{"formula": "L10 TaIr", "case": "V_Ta[0], supercell of 32 atoms, under tantalum-rich conditions", "xc": "HSE06", "remark": "doubtful: it includes the strain energy of another functional's geometry", "formation energy E_f [eV]": 2.58}
{"formula": "BaScV2O8", "sg": "P-3m1", "case": "neutral O vacancy (1-fold site), 36-atom cell, from the pure elements", "xc": "PBEsol", "remark": "doubtful", "formation energy E_f [eV]": -1.43}
{"formula": "Cu2HgSiSe2Te2", "sg": "#42", "case": "Ga_Hg, 1 out of 4", "xc": "MACE-MPA-0 (machine-learned potential)", "substitutional energy [eV]": -0.10}
{"formula": "AgPtCu10", "sg": "#139", "xc": "SevenNet-0 (machine-learned potential)", "E_form [eV/atom]": 0.01}
{"formula": "La3Pd2Ag", "sg": "#167", "xc": "SevenNet-0 (machine-learned potential)", "Hill shear modulus [GPa]": 9.64, "modulus of elasticity (Hill average) [GPa]": 27.40, "stiffness matrix element C11 [GPa]": 68.82, "stiffness matrix element C12 [GPa]": 51.34, "stiffness matrix element C13 [GPa]": 52.52, "stiffness matrix element C33 [GPa]": 71.01}
{"formula": "Ta5W2VC8", "sg": "Cm", "case": "neutral Ta vacancy (site 1 of 5), 48-atom cell, from the pure elements", "xc": "PBEsol", "formation energy E_f [eV]": 4.16}
{"formula": "WMoCr", "sg": "#156", "xc": "PET-OMat-S (machine-learned potential)", "E_form [eV/atom]": 0.05}
{"formula": "Sr5CaNi3Si9", "sg": "Amm2", "xc": "r2SCAN", "crystallographic density Dx [g/cm3]": 3.886, "mean NN distance [Å]": 2.640, "a-axis length [Å]": 3.813, "unit cell dimension b [Å]": 18.77, "lattice parameter c [Å]": 10.83, "mean separation ⟨d⟩ between calcium and its 9 closest neighbors [Å]": 3.128}